Simulation summary

When GaHf3MnSb2Zr2 (space group Amm2) (alternating spin-up and spin-down (001) planes) is calculated with HSE03, the computed band gap is 0.0 eV.
When O2Sr (space group Pnma) is calculated with DD-r²SCANH, the computed band gap is 6.4 eV.
We ran PBEsol+DMFT on Ag2CuNiO4 (space group P2/m) (+1% biaxial (001) strain at constant perpendicular cell length) and found that its computed band gap is 0.0 eV.
When AsB4P3 (space group R3m) is calculated with DD-RSH-CAM, the computed band gap is 1.9 eV.
When Cd2Mg6S5Te3 (space group P3m1) (+1% biaxial strain parallel to (0001)) is calculated with B3LYP, the computed band gap is 1.8 eV.
We ran HSE06 hybrid DFT on Ge7PbSeTe7 (space group Cm) and found that its computed band gap is 0.7 eV.
When rhombohedral perovskite AlBiO3 (under uniaxial strain of -1.2% in the [11-20] direction) is calculated with DFT (PBEsol), the computed band gap is 2.7 eV.
We ran WC on NO2SrTa (space group Pmc21) (ε = +2% along [010], all other strain components zero) and found that its computed band gap is 1.3 eV. In the lab, unstrained NO2SrTa (I4/mcm) shows a band gap of 2.1 eV.
When BaGe2PbRu (space group I4mm) is calculated with r²SCAN+rVV10, the computed band gap is 0.0 eV.
We ran PBE0 on BIn3N8Y4 (space group P3m1) (external pressure of 10 GPa) and found that its computed band gap is 2.0 eV.
When As2O2S3Sr2 (space group C2/m) is calculated with DFT (PBEsol), the computed band gap is 1.1 eV.
When STeV (space group P2/m) (alternating spin-up and spin-down (001) planes) is calculated with HISS, the computed band gap is 0.0 eV.
When chalcopyrite AgInTe2 is calculated with HSE06 hybrid DFT, the computed band gap is 1.0 eV. When AgInTe2 (I-42d) is measured, the band gap is 1.0 eV (bulk).
We ran r2SCAN meta-GGA on Ag3Ba2LiSn4 (space group P-4m2) and found that its computed band gap is 0.0 eV.
We ran DD-RSH-CAM on CSe2 (space group Pa-3) (at 3 GPa) and found that its computed band gap is 3.4 eV.
We ran N12-SX on AlO4V (space group I41/amd) and found that its computed band gap is 4.5 eV.
When GePb5Sn6 (space group P3m1) is calculated with WC, the computed band gap is 0.0 eV.
We ran r2SCAN meta-GGA on Rb4K8SbAsBi2 (space group Imm2) (at 1 GPa) and found that its computed band gap is 0.5 eV.
When CuMn2NiSe4 (space group P-42m) is calculated with DFT (PBEsol), the computed band gap is 0.0 eV.
We ran HISS on La3Pt2N3P2 (space group I4/mmm) (on the lattice of La3Ni2N3P2) and found that its computed band gap is 0.0 eV.
When CuOSc3 (space group Cmcm) is calculated with DFT-LDA, the computed band gap is 0.0 eV.
We ran OFR2 on As2In5N3 (space group I4/mmm) and found that its computed band gap is 0.0 eV.
We ran QSGW on rock-salt ClTl (+2% biaxial strain parallel to (110)) and found that its computed band gap is 4.2 eV. In experiments on unstrained ClTl (CsCl structure, Pm-3m), the band gap is 3.25 eV (4.2 K, indirect, X6+ to R6-).
We ran r2SCAN meta-GGA on IrNi (space group Pm-3m) and found that its computed band gap is 0.0 eV.
When Mo2O8Zr (space group P-3m1) (external pressure of 6 GPa) is calculated with HSE06 hybrid DFT, the computed band gap is 4.3 eV.
We ran HSEsol on Al2Li (space group Fm-3m) and found that its computed band gap is 0.0 eV.
When GaHgSe2 (space group I4/mcm) is calculated with DFT (PBEsol), the computed band gap is 0.0 eV.
We ran DD-r²SCANH on F4Ge (space group C2/c) (+3% biaxial strain parallel to (010)) and found that its computed band gap is 13.3 eV.
We ran HSE06 hybrid DFT on Ag2AsCuS4 (space group Aem2) and found that its computed band gap is 0.0 eV.
We ran DFT (PBEsol) on CuK2Li2PdS4 (space group Cm) and found that its computed band gap is 0.0 eV.
When CaCs2Mn2Te4 (space group C2/m) is calculated with r²SCANh, the computed band gap is 2.8 eV.
When η-AuSn4 (space group Ccce) (shear strain of +2.25% between the [100] and [010] directions) is calculated with DFT (PBEsol), the computed band gap is 0.0 eV.